Simulation summary

Crystal & System & Theory & Remark & Shortest edge of the pseudocubic cell [Å] & Middle edge of the pseudocubic cell [Å] & Longest edge of the pseudocubic cell [Å] \\
\hline
tetragonal Hf₀.₅Zr₀.₅O₂:Ti (P42/nmc, Ti at 12.5% of cations) & clamped to the polar phase's (111) plane at -2% biaxial strain, in its own lowest orientation, one quasi-random Hf14Zr14Ti4O64 cell & GGA-PBEsol & not checked against measurements; the tetragonal cell is distorted, and is tetragonal only on average & 5.027 & 5.030 & 5.219 \\
Sr,Mo co-doped antipolar orthorhombic Pbca HfO₂ with 3.12% Sr and 3.12% Mo on the cation sites & stress-free, one quasi-random Hf30SrMoO64 cell & GGA-PBEsol & not checked against measurements & 5.004 & 5.061 & 5.225 \\
antipolar orthorhombic Pbca Hf₀.₂₅Zr₀.₇₅O₂ with an aluminum cation fraction of 12.5% and a compensating oxygen-vacancy concentration of 3.12% of O sites & stress-free, one quasi-random Zr21Hf7Al4O62 cell & LDA & not checked against measurements & 4.959 & 4.999 & 5.121 \\
antipolar orthorhombic (Pbca) HfO2 with Ba on 3.12% of the cation sites and Ta on 6.25% of the cation sites & stress-free, one quasi-random Hf29Ta2BaO64 cell & LDA & not checked against measurements & 4.966 & 5.020 & 5.191 \\
tetragonal polymorph of HfO₂ (P42/nmc) with 6.25% of its cation sites taken by Y and 3.12% by W & stress-free, one quasi-random Hf29Y2WO64 cell & GGA-PBEsol & not checked against measurements; the tetragonal cell is distorted, and is tetragonal only on average; the atoms moved further after the cell was relaxed, which leaves some stress & 5.066 & 5.075 & 5.182 \\
antipolar orthorhombic Pbca ZrO₂ with a thulium cation fraction of 6.25% and a compensating oxygen-vacancy concentration of 1.56% of O sites & stress-free, one quasi-random Zr30Tm2O63 cell & GGA-PBEsol & not checked against measurements & 5.036 & 5.097 & 5.256 \\
antipolar orthorhombic (Pbca) HfO2 with Mg on 6.25% of the cation sites and compensating vacancies on 3.12% of the O sites & clamped to the polar phase's (111) plane at 0% biaxial strain, in its own lowest orientation, one quasi-random Hf30Mg2O62 cell & r²SCAN & not checked against measurements & 5.025 & 5.086 & 5.212 \\
P21/c monoclinic phase of HfO₂ with Tb dopants at 18.8% of cation sites and charge-neutralizing O vacancies at 4.69% of sites & stress-free, one quasi-random Hf26Tb6O61 cell & HSE & not checked against measurements & 5.208 & 5.215 & 5.347 \\
Mg,W co-doped antipolar orthorhombic Pbca ZrO₂ with 6.25% Mg and 6.25% W on the cation sites & stress-free, one quasi-random Zr28Mg2W2O64 cell & r²SCAN & not checked against measurements & 5.023 & 5.083 & 5.246 \\
antipolar orthorhombic (Pbca) HfO2 with Sc on 6.25% of the cation sites and W on 3.12% of the cation sites & stress-free, one quasi-random Hf29Sc2WO64 cell & r²SCAN & not checked against measurements & 4.998 & 5.057 & 5.221 \\
polar orthorhombic (Pca21) HfO2 with Gd on 12.5% of the cation sites and compensating vacancies on 3.12% of the O sites & clamped to the polar phase's (111) plane at +2% biaxial strain, in its own lowest orientation, one quasi-random Hf28Gd4O62 cell & LDA & not checked against measurements & 5.068 & 5.097 & 5.223 \\
antipolar orthorhombic Pbca HfO₂ with a scandium cation fraction of 6.25% and a compensating oxygen-vacancy concentration of 1.56% of O sites & clamped to the polar phase's (111) plane at -3% biaxial strain, in its own lowest orientation, one quasi-random Hf30Sc2O63 cell & r2SCAN+rVV10 & not checked against measurements & 4.946 & 5.009 & 5.162 \\
monoclinic (P21/c) Hf0.75Zr0.25O2 with Ca on 6.25% of the cation sites and compensating vacancies on 3.12% of the O sites & stress-free, one quasi-random Hf23Zr7Ca2O62 cell & HSE & not checked against measurements & 5.147 & 5.200 & 5.317 \\
antipolar Pbca-ZrO₂ with 12.5% of the host cations replaced by cerium & clamped to the polar phase's (001) plane at +2% biaxial strain, in its own lowest orientation, one quasi-random Zr28Ce4O64 cell & r²SCAN & not checked against measurements & 5.019 & 5.226 & 5.429 \\
polar Pca2₁ phase of HfO₂ with 6.25 cat.% Nd and compensating vacancies on 1.56% of O sites & clamped to the polar phase's (111) plane at +2% biaxial strain, in its own lowest orientation, one quasi-random Hf30Nd2O63 cell & LDA & not checked against measurements & 5.043 & 5.068 & 5.245 \\
polar Pca2₁ phase of ZrO₂ with 12.5 cat.% Sc and compensating vacancies on 3.12% of O sites & clamped to the polar phase's (001) plane at -2% biaxial strain, in its own lowest orientation, one quasi-random Zr28Sc4O62 cell & GGA-PBEsol & not checked against measurements & 4.952 & 5.114 & 5.258 \\
polar Pca2₁ phase of ZrO₂ with 6.25 cat.% Sr and compensating vacancies on 3.12% of O sites & clamped to the polar phase's (001) plane at +2% biaxial strain, in its own lowest orientation, one quasi-random Zr30Sr2O62 cell & r2SCAN+rVV10 & not checked against measurements & 5.018 & 5.168 & 5.399 \\
Y,Mo co-doped antipolar orthorhombic Pbca ZrO₂ with 6.25% Y and 3.12% Mo on the cation sites & stress-free, one quasi-random Zr29Y2MoO64 cell & GGA-PBEsol & not checked against measurements & 5.034 & 5.083 & 5.254 \\
polar Pca2₁ phase of HfO₂ with 6.25 cat.% Sr and compensating vacancies on 3.12% of O sites & clamped to the polar phase's (111) plane at -2% biaxial strain, in its own lowest orientation, one quasi-random Hf30Sr2O62 cell & LDA & not checked against measurements & 4.955 & 5.027 & 5.169 \\
Al,Nb co-doped antipolar orthorhombic Pbca HfO₂ with 6.25% Al and 6.25% Nb on the cation sites & clamped to the polar phase's (001) plane at +2% biaxial strain, in its own lowest orientation, one quasi-random Hf28Al2Nb2O64 cell & LDA & not checked against measurements & 4.836 & 5.040 & 5.282 \\
antipolar orthorhombic (Pbca) HfO2 with Y on 3.12% of the cation sites and P on 3.12% of the cation sites & stress-free, one quasi-random Hf30YPO64 cell & GGA-PBEsol & not checked against measurements & 4.999 & 5.072 & 5.237 \\
m-phase ZrO₂ (P21/c) containing calcium at 6.25% and niobium at 12.5% of all cations & stress-free, one quasi-random Zr26Nb4Ca2O64 cell & HSE & not checked against measurements & 5.146 & 5.197 & 5.314 \\
antipolar orthorhombic (Pbca) HfO2 with Y on 12.5% of the cation sites, Ti on 6.25% of the cation sites and compensating vacancies on 3.12% of the O sites & stress-free, one quasi-random Hf26Y4Ti2O62 cell & GGA-PBEsol & not checked against measurements & 5.028 & 5.093 & 5.227 \\
antipolar orthorhombic Pbca Hf₀.₇₅Zr₀.₂₅O₂ with a barium cation fraction of 3.12% and a compensating oxygen-vacancy concentration of 1.56% of O sites & stress-free, one quasi-random Hf23Zr8BaO63 cell & r²SCAN & not checked against measurements & 5.021 & 5.105 & 5.266 \\
La,Ta co-doped antipolar orthorhombic Pbca Hf₀.₅Zr₀.₅O₂ with 6.25% La and 6.25% Ta on the cation sites & clamped to the polar phase's (001) plane at 0% biaxial strain, in its own lowest orientation, one quasi-random Hf14Zr14La2Ta2O64 cell & LDA & not checked against measurements & 5.007 & 5.035 & 5.216 \\
m-phase Hf₀.₅Zr₀.₅O₂ (P21/c) containing strontium at 6.25% and niobium at 12.5% of all cations & stress-free, one quasi-random Hf13Zr13Nb4Sr2O64 cell & r²SCAN & not checked against measurements & 5.152 & 5.220 & 5.316 \\
P21/c monoclinic phase of ZrO₂ with Ho dopants at 18.8% of cation sites and charge-neutralizing O vacancies at 4.69% of sites & stress-free, one quasi-random Zr26Ho6O61 cell & r²SCAN & not checked against measurements & 5.220 & 5.245 & 5.364 \\
tetragonal polymorph of HfO₂ (P42/nmc) with 3.12% of its cation sites taken by Ca and 3.12% by W & stress-free, one quasi-random Hf30CaWO64 cell & GGA-PBEsol & not checked against measurements & 5.059 & 5.063 & 5.169 \\
antipolar orthorhombic (Pbca) Hf0.5Zr0.5O2 with Lu on 6.25% of the cation sites and compensating vacancies on 1.56% of the O sites & clamped to the polar phase's (111) plane at -2% biaxial strain, in its own lowest orientation, one quasi-random Hf15Zr15Lu2O63 cell & r2SCAN+rVV10 & not checked against measurements & 4.988 & 5.056 & 5.207 \\
polar orthorhombic (Pca21) HfO2 with Gd on 6.25% of the cation sites and compensating vacancies on 1.56% of the O sites & clamped to the polar phase's (001) plane at +3% biaxial strain, in its own lowest orientation, one quasi-random Hf30Gd2O63 cell & r2SCAN+rVV10 & not checked against measurements & 4.952 & 5.187 & 5.408 \\
Hf₀.₅Zr₀.₅O₂ in the tetragonal P42/nmc structure with Mg replacing 6.25% of the cations, charge-balanced by vacancies on 3.12% of the O sites & clamped to the polar phase's (111) plane at -2% biaxial strain, in its own lowest orientation, one quasi-random Hf15Zr15Mg2O62 cell & r2SCAN+rVV10 & not checked against measurements; the tetragonal cell is distorted, and is tetragonal only on average & 5.064 & 5.087 & 5.155 \\
Y,Nb co-doped antipolar orthorhombic Pbca HfO₂ with 6.25% Y and 6.25% Nb on the cation sites & clamped to the polar phase's (001) plane at +2% biaxial strain, in its own lowest orientation, one quasi-random Hf28Y2Nb2O64 cell & LDA & not checked against measurements & 4.881 & 5.089 & 5.293 \\